Simulation summary

r²SCAN+D3(BJ) run on CaCu2Sn2 in C2/m, ε_[001] = -0.5%, uniaxial finished: volume = 20.6 Å³/atom
MACE-MPA-0 (machine-learned potential) run on BaB2SiS6 in P1 finished: volume = 19.5 Å³/atom
PBEsol run on Mg2Pb2SnS5 in R3m, 2 GPa finished: volume = 21.4 Å³/atom
PET-MAD-S 1.6 (machine-learned potential) run on Li2ThGeSe3S in Pm finished: volume = 22.8 Å³/atom
PBEsol run on K2PbSe2 in P-3m1 finished: volume = 32.1 Å³/atom
PBEsol run on TiSi3C4 in R3m finished: volume = 10.9 Å³/atom
GFN1-xTB (tight binding) run on ZrMoSe4 in Pmmn (remark: doubtful: it relaxed to a cell whose proportions differ from the given one's by over 8%) finished: volume = 21.9 Å³/atom
rVV10 run on In3Al2P5 in I-4m2, (001)-plane biaxial strain: -1% finished: volume = 24.0 Å³/atom
PET-MAD-S 1.6 (machine-learned potential) run on VNbN2 in Pmm2 finished: volume = 9.8 Å³/atom
r²SCAN+D3(BJ) run on Mg2Al2S3Te2 in P-3m1, (0001)-plane biaxial strain: -1.6% finished: volume = 23.3 Å³/atom
PET-OMat-S+D3(BJ) (machine-learned potential) run on CdZn2Se3 in P3m1 finished: volume = 24.6 Å³/atom
r2SCAN run on zinc blende beryllium sulfide in F-43m, (111)-plane biaxial strain: -1% finished: volume = 14.2 Å³/atom